Computed values

At the GGA-PBEsol level, Au₃TeO₃F₃ in #146 (on the lattice of Ag3TeO3F3) shows a calculated VBM–CBM gap of 0.00 eV.